Simulation summary

crystal  system  theory  remark  result
H-covered InN(0001)-(2×2) surface with N adatoms  reaction Zn(C2H5)2(g) + H* → ZnC2H5* + C2H6(g) (exchange with a surface group; the molecule's C atom bonds to the surface group's H atom, and the rest of the molecule stays on the surface) at a surface N adatom, 1.30 nm² cell  HSE06-D3(BJ)//r2SCAN+rVV10  not checked against measurements; a barrierless path may exist; a higher saddle may lie on the way  activation barrier (from an intermediate) 1.82 eV; transition-state energy (relative to the separated reactants) -0.21 eV; reverse barrier (from an intermediate) 1.99 eV
hydroxylated (0001) slab of hexagonal La₂O₃ bearing 10.0 OH per square nanometer of surface  reaction O-H* + InMe3 → O-InMe2* + CH4 (first ligand exchange), 1.20 nm² cell  HSE06-D3(BJ)//r2SCAN+rVV10  r2SCAN+rVV10 missed its lab check on barriers  activation barrier (from the adsorbed state) 0.82 eV; transition-state energy (relative to the separated reactants) -0.93 eV
GaF₃ (011̄2) with one GaF₃ unit added  ligand transfer F* + Hhfac → hfac* + HF, which hands hfac to the added Ga atom (originally bonded to 6 F), 2.01 nm² cell  rev-vdW-DF2//r2SCAN+rVV10  r2SCAN+rVV10 missed its lab check on barriers; a bond has opened before the start, over an unknown barrier; a lower path may exist; a surface atom is also pulled from its site; the barrier may be largely the molecule's release from another site  activation barrier (from the adsorbed state) 0.56 eV; transition-state energy (relative to the separated reactants) -0.14 eV; reverse barrier (from the adsorbed products) 0.61 eV
Ge(110)-H surface  reaction H* + H* → H2(g) (recombinative desorption) at two top atoms that face each other across a trough (Ge-H and Ge-H), 1.36 nm² cell  HSE06-D3(BJ)//r2SCAN+rVV10  r2SCAN+rVV10 missed its lab check on barriers  activation barrier 1.77 eV; reverse barrier (from the adsorbed products) 0.08 eV
otherwise unpassivated AlSb(110) surface  reaction Cl* + H* → HCl(g) (recombinative desorption) at two top atoms that face each other across a trough (Al-Cl and Sb-H), 1.61 nm² cell  HSE06-D3(BJ)//r2SCAN+rVV10  r2SCAN+rVV10 missed its lab check on barriers; a lower path may exist; no saddle was found  activation barrier 1.39 eV
NH₂/NH-terminated a-Si₃N₄ (4.3 NH₂ nm⁻², 4.3 NH nm⁻²)  etch step (*N)SiF3 + H2O(g) → *NH + SiF3(OH)(g) (H2O breaking the last Si-N back bond; once the site has reacted with 2 HF), at the Si that starts bonded to F at 1.58, F at 1.58, F at 1.58 and N at 1.67 Å, whose 1.67 Å bond breaks, 1.16 nm² cell  r2SCAN+rVV10  this method missed its lab check on barriers; a lower path may exist; its edge-sharing tetrahedra may be unusually reactive; one patch of a glass that a learned potential made; one site of one small amorphous model; the surface is metastable, as it has a lower form  activation barrier (from the adsorbed state) 1.34 eV; transition-state energy (relative to the separated reactants) 0.83 eV; reverse barrier (from the adsorbed products) 1.63 eV
Si(111) with one F on each top Si atom  etch step (*Si)SiF3 + Br(g) → *Si• + SiBrF3(g) (Br• breaking the last Si-Si back bond; once the site has reacted with 2 F2), 1.15 nm² cell  HSE06-D3(BJ)//r2SCAN+rVV10 with a ωB97M-V cluster correction  r2SCAN+rVV10 missed its lab check on barriers; an adsorbed atom starts beneath the surface; its electronic state is in doubt; semilocal DFT tends to lower or remove radicals' barriers  activation barrier (from the adsorbed state) 0.51 eV
AlN(101̄0) clean surface  reaction SiH3(NiPr2) → SiH3* + NiPr2* (dissociative adsorption), 0.93 nm² cell  RPBE//r2SCAN+rVV10  r2SCAN+rVV10 missed its lab check on barriers; a barrierless path may exist; a lower path may exist  activation barrier (from the adsorbed state) 0.45 eV; transition-state energy (relative to the separated reactants) 0.68 eV; reverse barrier 1.05 eV; overall barrier (largest rise from any state to a later one) 0.68 eV
HfF₄(1̄11)  ligand transfer F* + HCl → Cl* + HF, which hands Cl to a top Hf atom (originally bonded to 6 F), 1.78 nm² cell  HSE06-D3(BJ)//r2SCAN+rVV10  r2SCAN+rVV10 missed its lab check on barriers; the barrier may be largely the molecule's release from another site  activation barrier (from the adsorbed state) 0.43 eV; transition-state energy (relative to the separated reactants) 0.01 eV; reverse barrier (from the adsorbed products) 0.16 eV
otherwise bare GaP(001)(2×4) mixed-dimer surface  reaction AsH3(g) + CH3* → AsH2* + CH4(g) (exchange with a surface group; the molecule's H atom bonds to the surface group's C atom, and the rest of the molecule stays on the surface) at a surface Ga atom, a neighbouring P bears H, 2.36 nm² cell  ωB97M-V//r2SCAN+rVV10  not checked against measurements; the barrier may be largely the molecule's release from another site  activation barrier (from the adsorbed state) 2.01 eV; transition-state energy (relative to the separated reactants) 1.47 eV; reverse barrier (from the adsorbed products) 2.24 eV
α-SiO₂ (cristobalite) (101) functionalized with 4.9 NH₂ groups per nm²  etch step (*O)2SiF2 + HF(g) + H2O(g) → (*O)SiF3 + *OH + H2O(g) (HF breaking the Si-O back bond, with H2O as the proton's relay; once the site has reacted with 1 HF), 1.63 nm² cell  rev-vdW-DF2//r2SCAN+rVV10  r2SCAN+rVV10 missed its lab check on barriers; the surface is metastable, as it has a lower form  activation barrier (from the adsorbed state) 1.24 eV; transition-state energy (relative to the separated reactants) -0.03 eV; reverse barrier (from the adsorbed products) 0.76 eV
fluorinated hexagonal wurtzite (P6_3mc) ZnO(101̄0) with 11.9 F/nm²  ligand transfer F* + SiI4 → I* + SiFI3, which hands I to a top Zn atom (originally bonded to 4 F and 1 O), 1.34 nm² cell  HSE06-D3(BJ)//r2SCAN+rVV10  r2SCAN+rVV10 missed its lab check on barriers; the surface is metastable, as it has a lower form  activation barrier (from the adsorbed state) 0.31 eV; transition-state energy (relative to the separated reactants) -0.54 eV; reverse barrier (from the adsorbed products) 1.59 eV; overall barrier (largest rise from any state to a later one, desorption included) 0.76 eV
bare TiN(100)  reaction SiH2Cl2 → SiH2Cl* + Cl* (dissociative adsorption), 1.16 nm² cell  RPBE//r2SCAN+rVV10  r2SCAN+rVV10 missed its lab check on barriers; its electronic state is in doubt  activation barrier (from the adsorbed state) 0.26 eV; transition-state energy (relative to the separated reactants) -0.01 eV; reverse barrier 0.30 eV
adsorbate-free α-Al₂O₃(0001) surface  reaction SiH3* → SiH2* + H* (further dissociation; following SiH3(NiPr2) → SiH3* + NiPr2*; the grafted Si is bonded to one O of the surface), 1.37 nm² cell  ωB97M-V//r2SCAN+rVV10  not checked against measurements  activation barrier 0.36 eV; reverse barrier 0.85 eV
a-Si₂N₂O with coverages of 1.7 nm⁻² for NH₂, 3.4 nm⁻² for OH and 3.4 nm⁻² for NH  etch step (*NH)2(*O)Si(OH) + HF(g) → (*NH)2SiF(OH) + *OH (HF breaking the Si-O back bond), at the Si that starts bonded to O at 1.62, O at 1.66, N at 1.70 and N at 1.73 Å, whose 1.66 Å bond breaks, 1.18 nm² cell  HSE06-D3(BJ)//r2SCAN+rVV10  r2SCAN+rVV10 missed its lab check on barriers; a higher saddle may lie on the way; its edge-sharing tetrahedra may be unusually reactive; one patch of a glass that a learned potential made; one site of one small amorphous model; the surface is metastable, as it has a lower form  activation barrier (from the adsorbed state) 1.91 eV; transition-state energy (relative to the separated reactants) 1.05 eV
clean (110)-oriented InAs surface  reaction H2S(g) → SH* + H* (dissociative adsorption; SH goes to the In atom and H to the As atom) at two bonded surface atoms (bare In and bare As), 1.57 nm² cell  rev-vdW-DF2//r2SCAN+rVV10  r2SCAN+rVV10 missed its lab check on barriers  activation barrier (from the adsorbed state) 0.98 eV; transition-state energy (relative to the separated reactants) 0.29 eV; reverse barrier 0.97 eV
bare Ta(110)  reaction N2H4 → NHNH2* + H* (dissociative adsorption), 1.23 nm² cell  rev-vdW-DF2//r2SCAN+rVV10  r2SCAN+rVV10 missed its lab check on barriers  activation barrier (from the adsorbed state) 0.31 eV; transition-state energy (relative to the separated reactants) -1.32 eV; reverse barrier 2.11 eV
amorphous AlOF  ligand transfer F* + In(CH3)3 → CH3* + InF(CH3)2, which hands CH3 to a top Al atom (originally bonded to 4 F and 2 O), 1.39 nm² cell  HSE06-D3(BJ)//r2SCAN+rVV10  r2SCAN+rVV10 missed its lab check on barriers; a lower path may exist; no saddle was found; one site of one small amorphous model; the barrier may be largely the molecule's release from another site; the starting site has a lower form  activation barrier (from the adsorbed state) 2.44 eV
Si0.5Ge0.5(100)-(2×1), with one H on each dimer atom  etch step (*Si)GeF3 + HF(g) + H2O(g) → *SiH + GeF4(g) + H2O(g) (HF breaking the last Ge-Si back bond, with H2O as the proton's relay; once the site has reacted with 2 HF), at the Ge that starts bonded to F at 1.73, F at 1.75, F at 1.75 and Si at 2.39 Å, whose 2.39 Å bond breaks, 1.22 nm² cell  RPBE//r2SCAN+rVV10  r2SCAN+rVV10 missed its lab check on barriers; a lower path may exist; one random arrangement of the alloy  activation barrier (from the adsorbed state) 2.69 eV; transition-state energy (relative to the separated reactants) 2.33 eV
β-ZrF₄ (100) surface  ligand transfer F* + SiFCl3 → Cl* + SiF2Cl2, which hands Cl to a top Zr atom (originally bonded to 6 F), 1.54 nm² cell  r2SCAN+rVV10  this method missed its lab check on barriers  activation barrier (from the adsorbed state) 0.91 eV; transition-state energy (relative to the separated reactants) 0.17 eV; reverse barrier (from the adsorbed products) 0.84 eV; overall barrier (largest rise from any state to a later one, desorption included) 0.91 eV
4H-SiC(0001) with a monolayer of H bonded atop the surface Si atoms, one per Si  reaction Si-H* + WF6 → Si-WF5* + HF (ligand exchange on a hydrogen-ended surface), 0.98 nm² cell  HSE06-D3(BJ)//r2SCAN+rVV10 with a ωB97M-V cluster correction  not checked against measurements; a lower path may exist; on the hexagonally stacked one of this polytype's two terraces  activation barrier (from the adsorbed state) 3.26 eV; transition-state energy (relative to the separated reactants) 2.96 eV; reverse barrier (from the adsorbed products) 0.74 eV; overall barrier (largest rise from any state to a later one, desorption included) 3.26 eV
clean (111) surface of Al  reaction SiH2Cl2 → SiH2Cl* + Cl* (dissociative adsorption), 1.10 nm² cell  RPBE//r2SCAN+rVV10  r2SCAN+rVV10 missed its lab check on barriers; a higher saddle may lie on the way; a lower path may exist  activation barrier (from the adsorbed state) 0.94 eV; transition-state energy (relative to the separated reactants) 0.97 eV; reverse barrier 0.96 eV; overall barrier (largest rise from any state to a later one) 0.97 eV
a-GeSe  reaction Ge-Se + H2 → Ge-H + H-Se of one molecule with one Ge-Se bond, mean over 3 typical bonds  rev-vdW-DF2 on r2SCAN+rVV10 geometries  barely checked against measurements; a learned potential made the glass; probably about 0.2 eV too low, to judge by coupled cluster on molecules; many such bonds gave no path; at some sites the attacked bond doesn't fully break  activation barrier (from the molecule's lowest state beside the bond) 1.47 eV
a-InGaZnO₄  reaction Ga-O + NH3 → Ga-NH2 + H-O of one molecule with one Ga-O bond, at the bond with the lowest transition state found  PBE0-D3(BJ) on r2SCAN+rVV10 geometries  barely checked against measurements; a learned potential made the glass; probably about 0.2 eV too low, to judge by coupled cluster on molecules; the search is unsure in glasses with a metal; includes the molecule's move from another atom, where it may react more easily  activation barrier (from the molecule's lowest state beside the bond) 1.10 eV
fluorinated anatase TiO₂(001) slab, terminal F density 4.7 nm⁻²  etch step *TiF + HCl(g) → *TiF-Cl + H (on 1 O) (HCl splitting its H-Cl bond), 1.28 nm² cell  HSE06-D3(BJ)//r2SCAN+rVV10  not checked against measurements; a higher saddle may lie on the way; the saddle covers only a later part of the step  activation barrier (from the adsorbed state) 0.33 eV; transition-state energy (relative to the separated reactants) 0.04 eV; overall barrier (largest rise from any state to a later one) 0.33 eV
a-GeSe₂  reaction Se-Se + CH3OH → Se-OCH3 + H-Se of one molecule with one Se-Se bond, at one 2.38 Å bond picked for a low transition state, with the attacked Se bonded to 1 Ge and 1 Se, and the leaving Se to 1 Ge and 1 Se at an angle of 96° to the bond  r2SCAN on r2SCAN+rVV10 geometries  barely checked against measurements; a learned potential made the glass; probably about 0.2 eV too low, to judge by coupled cluster on molecules; a higher saddle may lie on the way  activation barrier (from the molecule's lowest state beside the bond) 2.04 eV
clean (110)-oriented GaSb surface  reaction H2Se(g) → SeH* + H* (dissociative adsorption; SeH goes to the Ga atom and H to the Sb atom) at two bonded surface atoms (bare Ga and bare Sb), 1.58 nm² cell  ωB97M-V//r2SCAN+rVV10  r2SCAN+rVV10 missed its lab check on barriers  activation barrier (from the adsorbed state) 1.04 eV; transition-state energy (relative to the separated reactants) 0.33 eV; reverse barrier 1.30 eV
a-Al₃O₃N  reaction Al-N + H2 → Al-H + H-N of one molecule with one Al-N bond, at one 1.85 Å bond picked as typical, with the attacked Al bonded to 2 O and 2 N, and the leaving N to 4 Al at angles of 85°, 107° and 125° to the bond  PBE0-D3(BJ) on r2SCAN+rVV10 geometries  barely checked against measurements; a learned potential made the glass; other bonds change too; probably about 0.2 eV too low, to judge by coupled cluster on molecules; the search is unsure in glasses with a metal; includes the molecule's move from another atom, where it may react more easily; the attacked bond doesn't fully break  activation barrier (from the molecule's lowest state beside the bond) 1.16 eV
clean (0001) surface of Co  reaction CoCp2 → Co(C5H5)* + C5H5* (dissociative adsorption), 0.84 nm² cell  RPBE//r2SCAN+rVV10  r2SCAN+rVV10 missed its lab check on barriers; a barrierless path may exist; a higher saddle may lie on the way; the saddle covers only part of the step  activation barrier (from the adsorbed state) 0.29 eV; transition-state energy (relative to the separated reactants) 1.06 eV; reverse barrier 1.34 eV; overall barrier (largest rise from any state to a later one) 1.06 eV
GaAs(110) with Ga-OH and As-H surface groups, one on each top Ga and As atom  reaction O-H* + AlMe3 → O-AlMe2* + CH4 (first ligand exchange), 1.35 nm² cell  HSE06-D3(BJ)//r2SCAN+rVV10  r2SCAN+rVV10 missed its lab check on barriers  activation barrier (from the adsorbed state) 0.81 eV; transition-state energy (relative to the separated reactants) -0.79 eV; reverse barrier (from the adsorbed products) 2.09 eV
Ru(10-10) with 1.1 O per nm² on its terrace  etch step *RuO2 + *O → RuO3(g) (the Ru is an adatom, and takes O from the terrace), 0.92 nm² cell  r2SCAN+rVV10  not checked against measurements; a higher saddle may lie on the way; its electronic state is in doubt; r2SCAN+rVV10's magnetism here may be an artefact; the saddle may be that of another motion  activation barrier 0.71 eV; reverse barrier (from the adsorbed products) 0.07 eV; overall barrier (largest rise from any state to a later one, desorption included) 7.58 eV